Formula; Symmetry; Case; Theory; Result; expt.
Ge1 S2 Se2 Si1; C2; C2 ordering, 50% unlike pairs; LDA; "calculated density 3.864 g cm⁻³; mean nearest-neighbor separation 2.204 Å; cell parameter a 7.827 Å; unit-cell edge length b 9.064 Å; c lattice constant 7.821 Å; angle β between the conventional lattice vectors a and c 90.05 °"; -
cupric sulfide; Fm-3m; -; r2SCAN+D3(BJ); "calculated density 5.664 g cm⁻³; mean nearest-neighbor separation 2.411 Å; cell parameter a 4.822 Å; d_min(Cu–any atom) 2.411 Å"; CuS (covellite, P63/mmc): density 4.7 g/cm³ (specific gravity)
Ir2 Mo1 Nb1 O8; Pm; -; PBE; "calculated density 8.503 g cm⁻³; mean nearest-neighbor separation 1.989 Å; cell parameter a 4.661 Å; unit-cell edge length b 3.161 Å; c lattice constant 9.293 Å; angle β between the conventional lattice vectors a and c 90.19 °"; -
ordered Al0.5Ga0.5N; P3m1; -; PBE+D3(BJ); "calculated density 3.425 g cm⁻³; mean nearest-neighbor separation 1.824 Å; cell parameter a 3.160 Å; c lattice constant 20.98 Å; average distance from the Ga site to its 3 nearest neighbors 1.824 Å"; -
ordered Sn0.25Ge0.75Se; Cc; -; rev-vdW-DF2; "calculated density 5.526 g cm⁻³; mean nearest-neighbor separation 2.614 Å; cell parameter a 7.916 Å; unit-cell edge length b 22.27 Å; c lattice constant 5.954 Å; angle β between the conventional lattice vectors a and c 131.7 °"; -
Al1 Ga2 P3; P3m1; -; LDA; "calculated density 3.620 g cm⁻³; mean nearest-neighbor separation 2.341 Å; cell parameter a 3.828 Å; c lattice constant 9.375 Å; average distance from the P site to its 4 nearest neighbors 2.344 Å"; -
Cs4 S3 Sn3; Fmm2; -; r2SCAN; "calculated density 3.944 g cm⁻³; mean nearest-neighbor separation 2.960 Å; cell parameter a 9.969 Å; unit-cell edge length b 10.00 Å; c lattice constant 16.62 Å; mean first-shell distance ⟨R⟩ for the Sn site 2.688 Å"; -
Hf2 K1 La1 O6; Amm2; -; PBEsol; "calculated density 7.576 g cm⁻³; mean nearest-neighbor separation 2.183 Å; cell parameter a 8.260 Å; unit-cell edge length b 5.771 Å; c lattice constant 5.803 Å; average distance from the Hf site to its 6 nearest neighbors 2.067 Å"; -